Calculated properties

At the transition-state theory on r2SCAN+rVV10 level, the reaction SiH4(g) → SiH3* + H* (dissociative adsorption) at two bonded surface atoms (bare Si and bare Si) on Si(110) surface with its remaining dangling bonds terminated by H (surface supercell of 1.25 nm²) (remark: this method missed its lab check on barriers) shows a log10 of the reaction rate per free site in s⁻¹ from the gas at 1 Torr and 400 °C of 2.2, a log10 of the reaction rate per free site in s⁻¹ from the gas at 1 Torr and 600 °C of 2.3, a log10 of the reaction rate per free site in s⁻¹ from the gas at 1 Torr and 800 °C of 2.5, a log10 of the reaction rate per free site in s⁻¹ from the gas at 1 Torr and 1000 °C of 2.6, a log10 of the surface reaction rate constant in s⁻¹, starting from the adsorbed state, at 400 °C of 9.5 and a log10 of the surface reaction rate constant in s⁻¹, starting from the adsorbed state, at 600 °C of 10.1.